Crystal	Space group	Theory	Remark	Result
tetragonal Ge$_4$La$_2$Pt$_3$Sn	P$\bar{4}$m2	DFT (r2SCAN)	-	ε″ (interband, 3 eV) 16; ε″ (interband, 5 eV) 8.2
orthorhombic LaPt$_4$Y$_2$	Immm	DFT (r2SCAN)	-	ε′(633 nm) 8.2; imaginary part of the dielectric function at 633 nm 14
monoclinic CuO$_{16}$W$_4$Zn$_3$	P2	r2SCAN+U	-	mean local plus induced spin moment per Cu atom 1 μ_B
hexagonal ordered Sc$_2$Ge$_{0.5}$Si$_{0.5}$N	P$\bar{6}$m2	DFT (r2SCAN)	-	wavelength of the dip in R(λ) 650 nm; reflectance at the dip 50 %
orthorhombic Cl$_2$NpO$_2$	Pnma	r2SCAN+U	-	largest sphere-integrated spin magnetic moment 0.79 μ_B; stabilization energy of the best altermagnetic state over the best competing magnetic state -0.9 meV per magnetic atom
Cs2PbCl4	I4/mmm	r2SCAN+rVV10	-	average volume per atom 38.5 Å³ per atom
Zr3MnFe8	R3m	DFT (r2SCAN)	-	average Bader volume of Zr 14.2 Å³; average Bader volume of Mn 14.1 Å³; average Bader volume of Fe 14.5 Å³
monoclinic AgAu$_2$Sn$_4$	C2/m	DFT (r2SCAN)	-	total DOS at the Fermi energy calculated with SOC 0.35 per eV per atom
TmNiO3	P21/c	r2SCAN+U shifted to the HSE06 gap	4f levels left out	theoretical absorption onset relative to the band gap 0.18 eV; energy at which direct absorption first reaches 10 per micrometre 1.53 eV; direct contribution to the absorption coefficient at 589 nm 46 per μm; ideal solar cell efficiency for a 0.5 μm thick absorber with direct absorption only 27.8 %
tetragonal Mo$_2$TiV	P4/mmm	DFT (r2SCAN)	-	orbital-resolved DOS at E$_F$ for Ti 3d (eV⁻¹ per Ti atom) 1.14; orbital-resolved DOS at E$_F$ for V 3d (eV⁻¹ per V atom) 1.11; orbital-resolved DOS at E$_F$ for Mo 4d (eV⁻¹ per Mo atom) 1.09
triclinic C$_{28}$H$_{28}$N$_2$NiO$_2$S$_4$	P$\bar{1}$	hybrid DFT (HSE06)	-	theoretical energy gap 3.06 eV
triclinic C$_{20}$H$_{12}$Cd$_3$N$_2$O$_{12}$	P$\bar{1}$	r2SCAN+rVV10	-	G 15.9 GPa; elastic modulus (E) 41.9 GPa; Poisson ratio 0.32; mass per unit volume 2.84 g cm⁻³; bulk modulus B 28.1 GPa; universal anisotropy 8.0